Simulation summary

Calculations on BaSi4O9 (Ama2) with HSE06 yield a calculated direct gap E_g^dir of 6.74 eV, a D_calc of 3.10 g/cc and a formation energy with respect to competing phases of 20 meV atom⁻¹.

With r²SCAN+rVV10, we obtain for KTi6Bi4Sb4 (P6/mmm) a ΔH_f of -0.46 eV atom⁻¹.

With PBEsol, we obtain for LaYO2 (R-3m) a bulk modulus of 102 GPa.

With r²SCAN+U, we obtain for La7Mo8O24 (P1) a magnetic moment of 0.08 μ_B/atom.

Calculations on hexagonal Y2Co17 with r2SCAN yield a D_calc of 8.22 g/cc, a formation energy with respect to competing phases of 2 meV atom⁻¹, a cohesive energy E_c of 4.73 eV atom⁻¹ and a density of states at the Fermi level of 0.90 per eV per atom. In the lab, it shows a density of 8.003 g/cm³ (Th2Ni17 type, X-ray density).

Calculations on VSb2 (Pnnm) (spin-paired calculation) with r2SCAN yield a D_calc of 7.26 g/cc, a cohesive energy E_c of 3.17 eV atom⁻¹ and a density of states at the Fermi level of 0.826 per eV per atom.

Calculations on Ca2Rh2In (Immm) with r2SCAN yield a magnetic moment of 0.00 μ_B/atom.

With r²SCAN+U, we obtain for CuMnVO4 (Cmcm) a shear modulus μ of 43 GPa and an elastic modulus of 114 GPa.